{"compound": "Ru", "space_group": "P63/mmc", "system": "Al-B pair (Al on Ru's site and interstitial B), 96-site supercell, 3.56 Å apart, sharing 2 host neighbours, B beside 6 Ru", "method": "r2SCAN meta-GGA", "remark": "not checked against measurements; the interaction reaches far, so further shells and periodic images may matter", "binding energy (positive if they attract) [eV]": 0.090}
{"compound": "cubic Mo (molybdenum)", "space_group": "Im-3m", "system": "Si_Mo-N_i pair, supercell: 108 sites, separation: 1.76 Å, shared host neighbors: none, Mo neighbors of N: 5", "method": "RPBE on rescaled r2SCAN geometries", "remark": "not checked against measurements; the interaction reaches far, so further shells and periodic images may matter", "binding energy (positive if they attract) [eV]": 0.603}
{"compound": "cubic Cu (copper)", "space_group": "Fm-3m", "system": "Ni_Cu-H_i pair, supercell size: 108 sites", "method": "PBEsol on rescaled r2SCAN geometries", "remark": "not checked against measurements", "binding energy (of the most stable configuration found, positive if they attract) [eV]": 0.179}